DFT-r2SCAN gives a Ga atom (bonded to 4 O; to 5 O without the defect; 3.88 Å from the defect) at an O vacancy holding two H (charge +2; as one H on metal and a hydroxyl; the missing O was bonded to 2 In and 1 Ga; nearest metals Ga at 1.9 Å, In at 2.0 Å, In at 2.3 Å, Ga at 3.3 Å and Zn at 3.6 Å) in a-InGaZnO₄ model prepared by cooling at 3 K/ps (remark: such values missed their lab check; a learned potential made the glass) a quadrupole coupling C_Q of ⁷¹Ga of 17.7 MHz and a field-gradient asymmetry η of 0.48.
HSE06 on r2SCAN geometries predicts that a Ga atom (bonded to 4 O; 3.05 Å from the defect) at an O vacancy (charge +2; the missing O was bonded to 3 Ga; nearest metals Ga at 2.0 Å, Ga at 2.1 Å, Ga at 2.7 Å, Ga at 3.0 Å and Ga at 3.0 Å) in Ga₂O₃ in the amorphous state (remark: such values missed their lab check; a learned potential made the glass) has a quadrupole coupling C_Q of ⁷¹Ga of 12.1 MHz.
r2SCAN with semicore states gives a Ga atom (bonded to 4 O at 1.82 to 1.88 Å) in amorphous phase of In-Ga-Zn-O with 1:4:1 cation stoichiometry (defect-free, melt-quenched sample 1) (remark: such values missed their lab check; a learned potential made the glass) a quadrupole coupling C_Q of ⁷¹Ga of 19.7 MHz.
LAK on r2SCAN geometries predicts that a Ga atom (bonded to 6 O at 1.90 to 2.14 Å) in In-Ga-O in the amorphous phase (In:Ga at. ratio 2:1) (defect-free, melt-quenched sample 2) (remark: such values missed their lab check; a learned potential made the glass) has a quadrupole coupling C_Q of ⁷¹Ga of 23.4 MHz.